{"formula": "diamond cubic Si", "sg": "Fd-3m", "case": "Al on Si's site next to Pt on Si's site, charge 0, spin 1/2, about C1 symmetry, nucleus: Si with 3 Si at 2.34 to 2.36 Å and 1 Al at 2.43 Å, 6.07 Å from the atom with the most spin", "xc": "PBEsol on HSE06 geometries", "remark": "the isotropic part lacks core polarization", "isotropic part of the ²⁹Si hyperfine tensor [MHz]": -25.6, "anisotropic ²⁹Si hyperfine constant b (A∥ = a + 2b) [MHz]": -5.98}